With rVV10, we obtain for an Au_Ti center in 1T-titanium disulfide (1 of 9 replaced) a density of states within about 0.4 eV of the Fermi level of 0.349 states/eV per atom.

Calculations on an Al_Fe^0 center in CaFe2Al3 in No. 63 (24 atoms per supercell) with DFT-PBEsol yield a density of states within about 0.4 eV of the Fermi level of 0.628 states/eV per atom, a spin polarisation near the Fermi level of -14.12 %, a net spin moment of the cell of 8.044 μB and a largest spin moment on one atom of 1.595 μB.

Calculations on Li substituting for Ga (site 2 of 3) in Ba2Pt3PdGa4 in C222 (1 in 12) with DFT-HSE06 yield a density of states within about 0.4 eV of the Fermi level of 0.414 states/eV per atom.

Calculations on Y4SiPTeSe in No. 10 with revTPSS yield a density of states within about 0.4 eV of the Fermi level of 0.267 states/eV per atom.

Calculations on iridium oxide in No. 136 with WC+SOC yield a density of states within about 0.4 eV of the Fermi level of 0.447 states/eV per atom.

Calculations on a Si_Al center (next to 6 Al, 3 Cu and 3 Ti) in Ti2CuAl in No. 156 (1 of 8 replaced) with DFT-PBEsol yield a density of states within about 0.4 eV of the Fermi level of 0.955 states/eV per atom.

With DFT-PBEsol, we obtain for a neutral N vacancy (next to 6 Mo) in Ti2Mo6CN3 in C2 (36-atom cell) a density of states within about 0.4 eV of the Fermi level of 0.536 states/eV per atom.

Calculations on a Sr_Ba center (16-fold site) in Ba5Al6 in No. 187 (1 of 15 replaced) with DFT-r2SCAN yield a density of states within about 0.4 eV of the Fermi level of 0.635 states/eV per atom.

Calculations on a Cd_In center in Heusler TmPd2In (Cd doping level: 25%) with DFT-HSE06 yield a density of states within about 0.4 eV of the Fermi level of 1.067 states/eV per atom, a spin polarisation near the Fermi level of -60.60 %, a net spin moment of the cell of 5.836 μB and a largest spin moment on one atom of 1.762 μB.

With TPSS, we obtain for an O_i^0 center in BaLaPd2As2 in No. 164 (24 atoms per supercell) a density of states within about 0.4 eV of the Fermi level of 0.313 states/eV per atom.

Calculations on a Va_In^0 center (10-fold site) in Au2AgIn2 in No. 59 (30 atoms per supercell) with DFT-HSE06 yield a density of states within about 0.4 eV of the Fermi level of 0.295 states/eV per atom.

With DFT-r2SCAN, we obtain for an Ag_Bi^0 center in Sr2Ag2PBi in No. 156 (24 atoms per supercell) a density of states within about 0.4 eV of the Fermi level of 0.240 states/eV per atom.